DFT results

RuPt2Al4 [R-3m], +1% uniaxial strain along [0001] by PET-OMAD-S (machine-learned potential) (remark: without LO-TO splitting) => maximum zone-center phonon frequency (no LO-TO splitting) 345 cm⁻¹
Al4BAs5 [R3m] by DFT-PBEsol => volume 21.0 Å³ per atom